Computed values

r²SCANh predicts that rhombohedral CdHgS₂ in R3m (on the lattice of CdHgSe2) has a calculated smallest direct gap of 0.803 eV.
Measurements on unstrained CdS (sphalerite, F-43m) find a band gap of 2.42 eV (298 K). DFT-HSE06 predicts that zinc-blende CdS in F-43m (+1.6% uniaxial strain along [111]) has a calculated smallest direct gap of 1.752 eV.
PBEsol+U predicts that orthorhombic LiTiNO in Pmmn has a calculated smallest direct gap of 1.464 eV.
DFT-HSE06 gives rhombohedral ScIn₃AlN₅ in R3m (+2% uniaxial strain along [1-100]) a calculated smallest direct gap of 1.415 eV, an energy relative to the unstrained cell of 3.013 meV/atom and a uniaxial stress, positive in tension of 3.437 GPa.
As measured, CrSi2 (P6222) at ambient pressure has a smallest direct gap of 0.67 eV (optical absorption). DFT-HSE06 gives C40 CrSi2 in P6222 (at 5 GPa) a calculated smallest direct gap of 1.493 eV.
DFT-HSE06 predicts that trigonal CdHg₂ZnS₄ in P3m1 (on the lattice of MgHg2ZnS4) has a calculated smallest direct gap of 1.266 eV.
DFT-HSE06 gives Al5PBi2Sb2 in R3m (-0.8% biaxial strain in the (0001) plane) a calculated smallest direct gap of 0.429 eV.
DFT-HSE06 predicts that delafossite AgAlO₂ in R3̄m (-0.5% biaxial strain in the (0001) plane) has a calculated smallest direct gap of 4.185 eV.
MS-B86bl gives Be4IrAl in F-43m a calculated smallest direct gap of 1.135 eV.
DSH predicts that monoclinic PNO in Cc (+2% biaxial strain in the (001) plane) has a calculated smallest direct gap of 8.965 eV.
DFT-r2SCAN predicts that rhombohedral InAlSe₃ in R3c (on the lattice of InAlS3) has a calculated smallest direct gap of 2.181 eV.
optB86b-vdW gives trigonal W₄Se₅Te₃ in P3m1 a calculated smallest direct gap of 0.635 eV.